Simulation summary

| Crystal | Symmetry | Theory | Calculated band-gap energy [eV] |
|---|---|---|---|
| rhombohedral Sb<sub>2</sub>TeS<sub>2</sub> | R3m | GW (G0W0 from r²SCAN) | 0.99 |